Simulation summary

We ran r2SCAN on ScZn2Al in Cmcm, No. 63 and found that its absorptive part of the interband relative permittivity at 0.5 eV is 36, its absorptive part of the interband relative permittivity at 0.75 eV is 39, its absorptive part of the interband relative permittivity at 1 eV is 44, its absorptive part of the interband relative permittivity at 1.25 eV is 35, its absorptive part of the interband relative permittivity at 1.5 eV is 32 and its absorptive part of the interband relative permittivity at 2 eV is 19.
We ran r2SCAN on Th8Al4H11 in P-42m, No. 111 and found that its absorptive part of the interband relative permittivity at 0.5 eV is 75, its absorptive part of the interband relative permittivity at 0.75 eV is 46, its absorptive part of the interband relative permittivity at 1 eV is 41, its absorptive part of the interband relative permittivity at 1.25 eV is 36, its absorptive part of the interband relative permittivity at 1.5 eV is 30 and its absorptive part of the interband relative permittivity at 2 eV is 21.
When SrMg2Zn2In2 in R-3m is calculated with r2SCAN, the absorptive part of the interband relative permittivity at 3 eV is 13 and the absorptive part of the interband relative permittivity at 5 eV is 3.1.
We ran r2SCAN on Y3CoGa5 in P-62m, No. 189 and found that its absorptive part of the interband relative permittivity at 3 eV is 20 and its absorptive part of the interband relative permittivity at 5 eV is 9.0.
We ran r2SCAN on Ti4Ru5In in P4/mmm and found that its absorptive part of the interband relative permittivity at 0.5 eV is 21, its absorptive part of the interband relative permittivity at 0.75 eV is 8.9, its absorptive part of the interband relative permittivity at 1 eV is 6.9, its absorptive part of the interband relative permittivity at 1.25 eV is 14, its absorptive part of the interband relative permittivity at 1.5 eV is 26 and its absorptive part of the interband relative permittivity at 2 eV is 35.
When ZnGa5Al2 in P-1, No. 2 is calculated with r2SCAN, the absorptive part of the interband relative permittivity at 3 eV is 5.0 and the absorptive part of the interband relative permittivity at 5 eV is 0.97.
When CrNiAl2 in P4/mmm is calculated with r2SCAN, the absorptive part of the interband relative permittivity at 0.5 eV is 32, the absorptive part of the interband relative permittivity at 0.75 eV is 31, the absorptive part of the interband relative permittivity at 1 eV is 20, the absorptive part of the interband relative permittivity at 1.25 eV is 15, the absorptive part of the interband relative permittivity at 1.5 eV is 19 and the absorptive part of the interband relative permittivity at 2 eV is 22.
We ran r2SCAN on LaAuZn4 in Cmcm, No. 63 and found that its absorptive part of the interband relative permittivity at 3 eV is 9.3 and its absorptive part of the interband relative permittivity at 5 eV is 5.9.
When Cu3Au7 in C2/m, No. 12 is calculated with r2SCAN, the absorptive part of the interband relative permittivity at 0.5 eV is 68, the absorptive part of the interband relative permittivity at 0.75 eV is 20, the absorptive part of the interband relative permittivity at 1 eV is 8.3, the absorptive part of the interband relative permittivity at 1.25 eV is 4.0, the absorptive part of the interband relative permittivity at 1.5 eV is 2.2 and the absorptive part of the interband relative permittivity at 2 eV is 6.2.
We ran r2SCAN on Zr2Rh2Au in P4/mbm, No. 127 and found that its absorptive part of the interband relative permittivity at 3 eV is 18 and its absorptive part of the interband relative permittivity at 5 eV is 12.
When BaMgPt2In in I-4m2, No. 119 is calculated with r2SCAN, the absorptive part of the interband relative permittivity at 3 eV is 10 and the absorptive part of the interband relative permittivity at 5 eV is 4.3.
When Sr2Ag7Al3 in P2/m, No. 10 is calculated with r2SCAN, the absorptive part of the interband relative permittivity at 3 eV is 7.3 and the absorptive part of the interband relative permittivity at 5 eV is 4.6.
We ran r2SCAN on ZnIn2Ga in R3m, No. 160 and found that its absorptive part of the interband relative permittivity at 0.5 eV is 65, its absorptive part of the interband relative permittivity at 0.75 eV is 41, its absorptive part of the interband relative permittivity at 1 eV is 38, its absorptive part of the interband relative permittivity at 1.25 eV is 51, its absorptive part of the interband relative permittivity at 1.5 eV is 45 and its absorptive part of the interband relative permittivity at 2 eV is 27.
We ran r2SCAN on PdPt3Si2 in Pmc21 and found that its absorptive part of the interband relative permittivity at 3 eV is 14 and its absorptive part of the interband relative permittivity at 5 eV is 8.4.
We ran r2SCAN on CaPdAuSn in F-43m, No. 216 and found that its absorptive part of the interband relative permittivity at 0.5 eV is 47, its absorptive part of the interband relative permittivity at 0.75 eV is 39, its absorptive part of the interband relative permittivity at 1 eV is 22, its absorptive part of the interband relative permittivity at 1.25 eV is 19, its absorptive part of the interband relative permittivity at 1.5 eV is 35 and its absorptive part of the interband relative permittivity at 2 eV is 10.
When CaBiO3 in Pnma, No. 62 is calculated with r2SCAN, the absorptive part of the interband relative permittivity at 0.5 eV is 5.2, the absorptive part of the interband relative permittivity at 0.75 eV is 7.3, the absorptive part of the interband relative permittivity at 1 eV is 7.1, the absorptive part of the interband relative permittivity at 1.25 eV is 3.6, the absorptive part of the interband relative permittivity at 1.5 eV is 1.8 and the absorptive part of the interband relative permittivity at 2 eV is 3.0.